At the r2SCAN+rVV10 with HSE06 band edges level, orthorhombic Ag₂SiO₃(010) on a cubic Na₂S(110) substrate shows a VBO (Ag₂SiO₃ − Na₂S) of 0.153 eV and a CBO (Ag₂SiO₃ − Na₂S) of -1.41 eV.
At the r2SCAN+rVV10 level, a film of cubic InSb(111)A on monoclinic Te₂O₅(100) shows a work of separation of 1.82 J m-2, a shortest interfacial contact distance of 1.95 Å and an interfacial dipole shift of -3.11 eV.
At the HSE06 level, BeZnGe₂As₄ in I4̄, no. 82 shows a computed band gap of 1.30 eV.
At the HSE06 + SOC level, the InₓGa₁₋ₓAs (x = 0.5)/AlAs₁₋ₓSbₓ (x = 0.875) heterojunction on a (001) InP substrate shows a CBO (AlAs₀.₁₂₅Sb₀.₈₇₅ − In₀.₅Ga₀.₅As) of 0.863 eV, a VBO (In₀.₅Ga₀.₅As − AlAs₀.₁₂₅Sb₀.₈₇₅) of -0.338 eV, a computed bandgap of In₀.₅Ga₀.₅As of 0.652 eV and a computed bandgap of AlAs₀.₁₂₅Sb₀.₈₇₅ of 1.18 eV.
According to r2SCAN+rVV10 with HSE06 band edges, olivine-type BeAl₂O₄(010) on a cubic GaN(110) substrate has a VBO (BeAl₂O₄ − GaN) of -2.76 eV and a CBO (BeAl₂O₄ − GaN) of 2.64 eV.
At the a learned potential, on a structure that it relaxed and DFT didn't level, YRu₂Si₂ in I4/mmm, no. 139 (partner: Mg(0001)) shows a MLIP work of adhesion Wad with Mg(0001) (MLIP-relaxed structure, no DFT relaxation) of 2.16 J m-2 and a ratio of work of adhesion to work of cohesion for the interface with Mg(0001) (relaxed and evaluated with a machine-learning interatomic potential, without DFT relaxation) of 1.67.
According to r2SCAN+rVV10, 1L GeSe on a ZrN(100) electrode has a rigid work of separation of 1.16 J m-2, an interface distance d of 3.02 Å, a work function Φ of the contact of 2.20 eV and a sheet-induced vacuum level shift of 1.47 eV.
At the r2SCAN+rVV10 level, a film of NaCl-type InTe(100) on cubic KCl(100) shows a shortest interfacial contact distance of 3.43 Å and an interfacial dipole shift of 1.07 eV.
According to r2SCAN+rVV10, a film of cubic TiN(100) on cubic RbF(100) (remark: this method failed a lab check: work of separation) has a work of separation of 0.362 J m-2.
According to r2SCAN+rVV10, a film of trigonal ZrSe₂(0001) on m-LaVO₄(001) has a work of separation of 0.325 J m-2, a shortest interfacial contact distance of 2.94 Å and an interfacial dipole shift of -0.0892 eV.
According to r2SCAN+rVV10 with HSE06 band edges, monoclinic ZrS₃(001) on a cubic CdTe(110) substrate has a VBO (ZrS₃ − CdTe) of -1.31 eV and a CBO (ZrS₃ − CdTe) of -0.632 eV.
According to r2SCAN with HSE06 band edges, ZnS(001) covered by Hf (remark: this method failed a lab check: a barrier's change between two contacts on one III–V crystal; this method failed a lab check: a barrier's change between two nitrides or other such compounds on Si or Ge) has a φBn of 1.15 eV and a φBp of 2.21 eV.
According to r2SCAN+rVV10, a film of cubic LaN(100) on rhombohedral RbLaO₂(0001), lattice match 2 has a work of separation of 0.213 J m-2, a shortest interfacial contact distance of 3.41 Å and an interfacial dipole shift of 0.712 eV.
According to r2SCAN+rVV10 with HSE06 band edges, a film of D0a Cu₃Al(100) on monoclinic HfO₂(101̄) (remark: this method failed a lab check: a barrier's change between two metals on one substrate) has a φBn of 1.84 eV and a φBp of 3.83 eV.
At the HSE06 + SOC level, the In₀.₃₇₅Ga₀.₆₂₅As₀.₁₂₅Sb₀.₈₇₅/AlSb heterojunction on a (001) GaSb substrate shows a CBO (AlSb − In₀.₃₇₅Ga₀.₆₂₅As₀.₁₂₅Sb₀.₈₇₅) of 0.689 eV, a VBO (In₀.₃₇₅Ga₀.₆₂₅As₀.₁₂₅Sb₀.₈₇₅ − AlSb) of 0.467 eV, a computed bandgap of In₀.₃₇₅Ga₀.₆₂₅As₀.₁₂₅Sb₀.₈₇₅ of 0.300 eV and a computed bandgap of AlSb of 1.46 eV.
At the r2SCAN level, Ti4Mn2O in Fd-3m shows a volume per atom of 13.4 A^3/atom.